{"formula": "Al4Sb3As", "sg": "P-43m", "case": "Ta on Al's site, an ordered alloy", "xc": "r2SCAN+rVV10", "Bader charge of the Ta atom (defect charge +2) [e]": 1.30, "Bader charge of the Ta atom (defect charge +1) [e]": 1.21, "Bader charge of the Ta atom (defect charge 0) [e]": 1.08}